Calculated properties

formula & space group & system & method & result \\
\hline
strontium cadmium oxide Sr$_{2}$CdO$_{3}$ & Pnma, orthorhombic & - & r2SCAN & calculated direct band gap 2.28 eV \\
CsCuF3 & Pbcn & compare: structure & PBE against the same structure & PBE energy above the lower-lying structure in the trial's report 13 meV/atom \\
lithium strontium silver telluride LiSrAgTe$_{2}$ & P3m1, trigonal & - & DD-r²SCANH with spin-orbit coupling & bandgap difference (lowest direct − fundamental, DD-r2SCANH) 0.00 eV \\
magnesium orthostannate & P4$_{1}$22, tetragonal & - & r2SCAN & mean atomic volume 11.5 Å³ per atom \\